Calculated properties

compound & symmetry & system & functional & result \\
\hline
BiIn2Mg & P4/mmm, tetragonal & neutral C(i), 32-atom cell & r²SCAN & electronic DOS in a window of about ±0.4 eV centered on the Fermi energy 0.388 states/eV per atom \\
Nb2YBa3O9 & P-3m1, trigonal & - & optB88-vdW & electronic DOS in a window of about ±0.4 eV centered on the Fermi energy 0.221 states/eV per atom \\
Cu12PtNi & P-1, triclinic & - & r²SCAN & electronic DOS in a window of about ±0.4 eV centered on the Fermi energy 0.402 states/eV per atom; NiCu6–PtCu6 mixing energy (C2/m endmembers as reference) -5.742 meV/atom \\
GaPt3Ba2 & Pmm2, orthorhombic & Si(Ga), 1 in 4 & HSE & electronic DOS in a window of about ±0.4 eV centered on the Fermi energy 0.362 states/eV per atom \\
cubic FeBaO3 & Pm-3m, cubic & Cl(O), 1 in 24 & GGA-PBEsol & electronic DOS in a window of about ±0.4 eV centered on the Fermi energy 0.269 states/eV per atom; spin polarization P close to the Fermi level -32.05 %; net spin magnetisation per cell 29.25 μ_B; highest spin moment of any atom 3.017 μ_B \\
IrTiGe & P-6m2, hexagonal & - & GGA-PBEsol & electronic DOS in a window of about ±0.4 eV centered on the Fermi energy 0.630 states/eV per atom \\
hexagonal Pt2Si & - & Ni(Pt) (11-fold site), 8.33% Ni & HSE & electronic DOS in a window of about ±0.4 eV centered on the Fermi energy 0.150 states/eV per atom \\
Ag2Li3Lu & C2/m, monoclinic & - & r²SCAN+D3(BJ)+SOC & electronic DOS in a window of about ±0.4 eV centered on the Fermi energy 0.496 states/eV per atom \\
Mn4SnSb3 & P-6m2 & neutral Sb-on-Mn antisite (next to 2 Mn, 3 Sb and 3 Sn), 32-atom cell & r²SCAN & electronic DOS in a window of about ±0.4 eV centered on the Fermi energy 0.416 states/eV per atom; spin polarization P close to the Fermi level 9.67 %; net spin magnetisation per cell 53.98 μ_B; highest spin moment of any atom 4.060 μ_B \\
PtPdCaGe2 & I-4m2, tetragonal & Ni(Pd), 1 in 5 & GGA-PBEsol & electronic DOS in a window of about ±0.4 eV centered on the Fermi energy 0.513 states/eV per atom \\
AlCu2Sc3 & P4/mmm, tetragonal & neutral V(Sc) (8-fold site), 24-atom cell & GGA-PBEsol & electronic DOS in a window of about ±0.4 eV centered on the Fermi energy 0.732 states/eV per atom \\
Ta3BaK2O9 & P-3m1, trigonal & neutral V(K), 30-atom cell & MS0 & electronic DOS in a window of about ±0.4 eV centered on the Fermi energy 0.123 states/eV per atom \\